Within DFT-r2SCAN, RuB3 [P21/m, monoclinic] is found to have a formation energy of -0.14 eV/atom.
BaFe2O4 [P63] was studied in DFT-r2SCAN, where its formation energy equals -2.17 eV/atom.
Within DFT-r2SCAN, Ag2Mg2SiO5 [Ibam, orthorhombic] is found to have an atomic volume of 13.1 Å³ per atom.
MgP [Pbca, orthorhombic] was studied in the learned potential PET-MAD, at its own relaxed structure and not DFT's, where its volume after relaxation with a machine learning potential equals 20.32 Å³ per atom, its MLIP formation energy (MLIP-relaxed structures) equals -0.573 eV/atom and its MLIP energy above competing phases (MLIP-relaxed structures) equals 140 meV per atom.
Zr(CN2)2 [P4/nbm] was studied in r2SCAN+rVV10, where its formation energy equals -0.50 eV/atom.
Within r2SCAN+rVV10, Sc2Sn3N4 [P21/m, monoclinic] is found to have a calculated E_gap of 0.00 eV.
Within DFT-r2SCAN, CaCu2O2 [I41/amd, tetragonal] is found to have a net spin moment of 0.00 μB per atom.
the Cd4TeSeS2 (102) surface [I-42m, tetragonal] was studied in r2SCAN+rVV10, where its ionization potential equals 5.93 eV.